{"formula": "wurtzite AlN", "sg": "P63mc", "case": "Mo on Al's site, charge -1, spin 2, about C1 symmetry, nucleus: Al with 4 N at 1.82 to 1.91 Å, 3.21 Å from the atom with the most spin", "xc": "r²SCAN on HSE06 geometries", "²⁷Al quadrupolar coupling constant [MHz]": -4.88, "site spin magnetisation (Voronoi-cell integration) [electrons]": 0.032}
{"formula": "amorphous InGaZnO_x (In/Ga/Zn molar ratio 2/3/1)", "case": "O atom (of those within 4 Å) whose 1s level changes most at interstitial H (charge -1)", "xc": "r²SCAN ΔSCF", "remark": "not checked against measurements; a learned potential made the glass; without the cell's charged background, about 0.2 eV higher per unit of positive charge; some sites aren't minima in HSE06; some sites include a lasting rearrangement of the glass; most sites probably have a lower form", "site-averaged O 1s CLS (32 sites, site BE minus mean O BE in the defect-free film) [eV]": -0.33, "O 1s core-level shift (CLS) from the mean O 1s BE of the defect-free film, minimum across 32 sites [eV]": -1.21, "O 1s core-level binding energy shift relative to the O average in the defect-free film (maximum over 32 sites) [eV]": 0.55, "ΔE_B(O 1s) averaged over the 4 sites with a first coordination shell of 2 In and 1 Ga, measured from the mean O value in the film without defects [eV]": -0.44, "ΔE_B(O 1s) averaged over the 3 sites with a first coordination shell of 3 In and 1 Ga, measured from the mean O value in the film without defects [eV]": -0.31, "ΔE_B(O 1s) averaged over the 11 sites with a first coordination shell of 1 In and 2 Ga, measured from the mean O value in the film without defects [eV]": -0.30}
{"formula": "bare β-Si3N4(0001)", "case": "surface Si atom (bonded to 3 N, and to F of the adsorbate; 0.4 Å below the adsorbate-free surface's top heavy atom) beside intact adsorbed CF4, coverage 0.67 per nm²", "xc": "r²SCAN ΔSCF on r²SCAN+rVV10 geometries", "remark": "its lab check passed, but had no case like this; the surface is metastable, as it has a lower form; at best metastable, as a reacted form is lower", "E_B(Si 2p3/2) (adsorbate-free surface E_vac = 0, calibrated to one experimental line) [eV]": 107.61, "XPS chemical shift of Si 2p3/2 from the substrate component [eV]": 0.80, "Si 2p3/2 CLS in the initial-state approximation, relative to the substrate peak [eV]": 0.72, "Si 2p3/2 final-state shift vs. the substrate line [eV]": 0.08}
{"formula": "trinickel silicide", "sg": "Pm-3m", "case": "Pt(Si), element-rich limits at μ_i = μ_i(pure element) or where a vacancy formation energy reaches zero, other compounds neglected", "xc": "PBEsol on r²SCAN geometries", "remark": "not checked against measurements", "solution energy of Pt under Ni-rich conditions, relative to bulk Pt [eV]": 0.77, "solution energy of Pt under Si-rich conditions, relative to bulk Pt [eV]": 2.89}
{"formula": "Ru(0001) with a quarter monolayer of atomic oxygen adsorbed at hcp hollows in a (2×2) arrangement", "case": "C atom (bonded to H, 2 C and Pt) of intact adsorbed Pt(MeCp)Me3, adsorbate coverage of 0.99 per nm²", "xc": "r²SCAN ΔSCF on r²SCAN+rVV10 geometries", "remark": "not checked against measurements; partly dissociated, with a bond stretched by over 18%", "core-level C 1s binding-energy shift (relative to C bonded to H, 2 C and Pt in gaseous Pt(MeCp)Me3, 1.41, 1.43 and 2.33 Å from its heavy neighbours, after adding the adsorbate-free surface's work function) [eV]": -1.46, "initial-state part of the C 1s shift (relative to C bonded to H, 2 C and Pt in gaseous Pt(MeCp)Me3, 1.41, 1.43 and 2.33 Å from its heavy neighbours, after adding the adsorbate-free surface's work function) [eV]": 1.13, "final-state (screening) part of the C 1s shift (relative to C bonded to H, 2 C and Pt in gaseous Pt(MeCp)Me3, 1.41, 1.43 and 2.33 Å from its heavy neighbours, after adding the adsorbate-free surface's work function) [eV]": -2.59}
{"formula": "amorphous phase of As2Se3", "case": "reaction Se-Se + HCl → Se-Cl + H-Se of one molecule with one Se-Se bond, at one 2.35 Å bond picked as typical, with the attacked Se bonded to 1 Se and 1 As, and the leaving Se to 1 Se and 1 As at an angle of 103° to the bond, in the product", "xc": "r²SCAN+rVV10", "remark": "a learned potential made the glass", "net charge on the attacked Se by Bader partitioning [e]": 0.14, "Bader charge on the leaving Se atom [e]": -0.09, "q_Bader(Cl of the molecule) [e]": -0.36, "net atomic charge of the transferred H from Bader analysis [e]": -0.04}
{"formula": "CH3OH* → CH3* + OH* on C6H6/Mo(321) (C6H6 precoverage = 1.2 nm⁻²)", "case": "periodic surface cell of 1.67 square nanometres", "xc": "harmonic transition-state theory on r²SCAN+rVV10//rev-vdW-DF2", "remark": "the same calculation in rev-vdW-DF2 missed its lab check on clean surfaces' barriers; any barrier to entering the layer is left out", "log10 of the reactive sticking coefficient at 300 °C, neglecting site blocking by the layer": 0.0}
{"formula": "amorphous InGaZnO_x (In/Ga/Zn molar ratio 2/1/2)", "case": "metal with a share of the trapped electrons at an O vacancy holding one H (charge -1; with two electrons trapped on metals)", "xc": "LAK ΔSCF on r²SCAN geometries", "remark": "not checked against measurements; a learned potential made the glass; most sites may ionize in a larger cell; some sites aren't minima in HSE06; some sites include a lasting rearrangement of the glass; most sites are probably less stable than at charge +1", "1σ width of the Ga 2p core-level shift (CLS) distribution for the 8 sites where that species is Ga [eV]": 0.14, "1σ width of the In 3d core-level shift (CLS) distribution for the 28 sites where that species is In [eV]": 0.22}
{"formula": "amorphous InGaO_x (In/Ga = 2/1)", "case": "O atom (bonded to 3 In and 1 Ga; 2.87 Å from the defect) at two interstitial H from a split H2 (charge 0; as one H on metal and a hydroxyl; the metals nearest to either H are In at 1.7 Å, Ga at 2.5 Å, In at 2.7 Å, In at 2.8 Å and In at 3.0 Å)", "xc": "HSE06 on r²SCAN geometries", "remark": "such values missed their lab check; a learned potential made the glass", "electric quadrupole coupling constant C_Q of the O-17 nucleus [MHz]": 2.22}
{"formula": "aminated monoclinic HfO2(001), with 3.8 bridging NH2 and 3.8 bridging OH per nm², then modified (NH2 replaced by Cl: 3.8 per nm²)", "case": "recoil ejection of HfCl from the surface, outward-normal kick to the whole HfCl group incl. shared ligands, 5 Hf-O and 1 Cl-Hf bonds to the surface, Hf 2.26 Å below the highest atom, 1.06 nm² cell, 0 K", "xc": "HSE06 on r²SCAN geometries", "remark": "not checked against measurements", "neutral HfCl removal energy at frozen geometry [eV]": 19.94}
{"formula": "amorphous GaZnO_x (Ga/Zn = 2/1)", "case": "O atom (bonded to 2 Ga and 1 Zn; 3.88 Å from the defect) at interstitial H (charge -1; as a hydroxyl; nearest metals Zn at 2.3 Å, Ga at 2.4 Å, Ga at 2.5 Å, Zn at 2.6 Å and Ga at 3.3 Å)", "xc": "HSE06 on r²SCAN geometries", "remark": "such values missed their lab check; a learned potential made the glass; it may ionize in a larger cell; metals trap two of the electrons; the sign means little, as η is near 1", "electric quadrupole coupling constant C_Q of the O-17 nucleus [MHz]": -5.27}
{"formula": "ordered Mg0.125Zn0.875Se", "sg": "F-43m", "case": "H(Se), site 16e of an ordered alloy, neighbours 3×Zn and 1×Mg, ⟨d⟩ = 2.47 Å", "xc": "DD-RSH-CAM", "remark": "this method missed its lab check", "(+/−) CTL above the VBM [eV]": 2.47, "(+/−) CTL below the CBM [eV]": 0.73}
{"formula": "rhodium", "sg": "Fm-3m", "case": "Cl atom adsorption on the (111) surface, unreconstructed (332) vicinal face with 12.3 Å terraces, close-packed B ledges (triangular microfacets) decorated with one chlorine atom per 8.0 Å, each attached to 2 Rh of the ledge's top edge", "xc": "RPBE on rescaled PBEsol geometries", "remark": "not checked against measurements", "relative energy ΔE with respect to the most favorable terrace site [eV]": -0.31}
{"formula": "layered hexagonal (held flat) GaN with Lu on 33.3% of the cation sites", "case": "clamped to the wurtzite phase's (0001) plane at +1% biaxial strain, one quasi-random Ga32Lu16N48 cell", "xc": "r2SCAN", "remark": "not checked against measurements", "energy above the wurtzite film [meV per formula unit]": 297.2}
{"formula": "the aqueous cleavage of the Si-O bond of Si(OSiH3)F2-OSiH3 (a cluster model of SiO2) by HF2⁻", "case": "no further explicit waters, etchant at 1 mol/L, associative path", "xc": "r²SCAN-D4/SMD//B3LYP-D4", "remark": "this method missed its lab check; the change with temperature is unreliable; with so few waters the barrier may be far off", "log10 k (Eyring, per bond, k in s⁻¹, 80 °C, 1 M etchant)": 3.5}
{"formula": "SiH2I2(ads) on Si0.5Ge0.5(100)-(2×1)-Cl, with two Cl per dimer, one on each atom", "case": "coverage 0.82 per nm², reacted: split into SiH2ClI (with Cl from the surface, unbound) and I (on Ge), 1 I-Si bond opened", "xc": "HSE06-D3//r²SCAN+rVV10", "remark": "not checked against measurements; one random arrangement of the alloy; other products may be lower", "adsorption energy with surface reaction, referenced to the gas-phase molecule (exothermic negative) [eV]": -0.89}